Computed values

MgCd2Zn3Se6 (Cm, No. 8), neutral antisite Zn on the Cd sublattice (ZnCd) (site 1 of 2), 36-atom cell, chemical potentials of the pure elements by DFT-HSE06 (remark: doubtful: it includes the strain energy of another functional's geometry) → defect formation energy -0.27 eV
NbW2ReSe8 (Imm2, No. 44), neutral antisite W on the Se sublattice (WSe) (site 1 of 4), 24-atom cell, chemical potentials of the pure elements by MACE-MPA-0 (machine-learned potential) (remark: doubtful: it includes the strain energy of another functional's geometry) → defect formation energy 4.44 eV
MnPd14Cu (P4/mmm, No. 123), neutral Pd vacancy (VPd) (site 2 of 5), 32-atom cell, chemical potentials of the pure elements by DFT-r2SCAN → defect formation energy 1.13 eV
In5GaP5As (Pmm2, No. 25), neutral In vacancy (VIn) (site 5 of 5), 24-atom cell, chemical potentials of the pure elements by DFT-HSE06 (remark: doubtful: it includes the strain energy of another functional's geometry) → defect formation energy 4.13 eV
Nb2NiSi2 (Immm, No. 71), neutral antisite Ni on the Nb sublattice (NiNb), 35-atom cell, chemical potentials of the pure elements by r²SCAN+rVV10 → defect formation energy 2.57 eV
YRh4NiGa2 (P4/mmm, No. 123), neutral Ga vacancy (VGa) (8-fold site), 32-atom cell, chemical potentials of the pure elements by DFT-PBEsol → defect formation energy 3.69 eV
Zr4PtSi (P4/mcc, No. 124), neutral Pt self-interstitial (Pt(i)), 24-atom cell, chemical potentials of the pure elements by PET-MAD-S 1.6 (machine-learned potential) → defect formation energy 1.24 eV
YCu7O12 (Im-3, No. 204), neutral O vacancy (VO), 40-atom cell, chemical potentials of the pure elements by DFT-HSE06 (remark: doubtful: it includes the strain energy of another functional's geometry) → defect formation energy -0.08 eV
Nb2Ru (I4/mmm, No. 139), neutral Nb vacancy (VNb), 27-site supercell, μ_Ru at the Ru-rich limit by DFT-r2SCAN → defect formation energy 1.68 eV
Y3IrAl3SnGe (P3), neutral Ge-on-Al antisite, 27-atom cell, from the pure elements by MACE-MPA-0 (machine-learned potential) → defect formation energy 0.52 eV
SrBiO3 (R3, No. 146), neutral interstitial Li (Li(i)), 30-atom cell, chemical potentials of the pure elements by DFT-r2SCAN → defect formation energy -1.42 eV
BiI (P-1, No. 2), neutral Bi vacancy (VBi) (site 4 of 4), 32-site supercell, μ_Bi at the Bi-rich limit by MACE-MPA-0+D3(BJ) (machine-learned potential) → defect formation energy 0.79 eV
ScRh2CoB (P4/mmm, No. 123), neutral antisite Sc on the Co sublattice (ScCo), 30-atom cell, chemical potentials of the pure elements by DFT-HSE06 (remark: doubtful: it includes the strain energy of another functional's geometry) → defect formation energy 1.10 eV
LaPdGa2Al4 (P4/mmm, No. 123), neutral Ga vacancy (VGa), 32-atom cell, chemical potentials of the pure elements by DFT-PBEsol (remark: doubtful) → defect formation energy 1.71 eV
Sn6GeSi5 (P3m1, No. 156), neutral Sn vacancy (VSn) (site 4 of 6), 36-atom cell, chemical potentials of the pure elements by DFT-r2SCAN (remark: doubtful) → defect formation energy 0.71 eV
Pt3AuZn2 (P4/mmm, No. 123), neutral Pt vacancy (VPt) (next to 4 Au, 4 Pt and 4 Zn), 24-atom cell, chemical potentials of the pure elements by optPBE-vdW (remark: doubtful: it includes the strain energy of another functional's geometry) → defect formation energy 0.47 eV